| Compound | System | Theory | Remark | Result |
|---|---|---|---|---|
| H3PO4-induced Ge–F bond rupture in Ge(OH)3-F in aqueous media | 3 further explicit waters, etchant at 1 mol/L, associative path | ωB97M-V/SMD//B3LYP-D4 | this method missed its lab check | Gibbs free energy of the intermediate (adduct) relative to the separated reactants at 25 °C -4.9 kJ/mol |
| the aqueous cleavage of the Y-O bond of YCl2(H2O)-OY(OH)2(H2O) (a cluster model of Y2O3) by HCl | 3 further explicit waters, etchant at 1 mol/L, its parts already together, a path on which the metal first binds the new group | ωB97M-V/SMD//B3LYP-D4 | this method missed its lab check; includes the metal's uptake of water; the metal may hold too few waters; forms with a further bridge, which can be much lower, were left out | ΔG(separated reactants → intermediate) at 25 °C, with the bond still intact and a new ligand other than water on the metal -158.3 kJ/mol; Gibbs energy at 25 °C of the second transition state, where the yttrium–oxygen bond breaks, referenced to infinitely separated reactants -106.4 kJ/mol; relative Gibbs energy of the post-reaction complex (25 °C, separated reactants as zero) -117.1 kJ/mol |